Computed values

Compound, Symmetry, System, Functional, Remark, Result
AsSbSTe2, -, two-dimensional (2D) nanosheet, DFT (PBE), without LO-TO splitting, top zone-centre optical mode 241 cm-1
SnSiO4, P21, +0.5% biaxial strain in the (010) plane, HSE06@PBE, -, theoretical E_g^dir 4.373 eV